Calculations on TiRu<sub>3</sub>O<sub>8</sub> (Immm) with GGA-PBEsol yield a computed energy band gap of 0.00 eV.
Calculations on a (1 1 0)-oriented B11 TiCu surface (4.4 Å thick layer) with GGA-PBE yield an electron work function of 4.18 eV.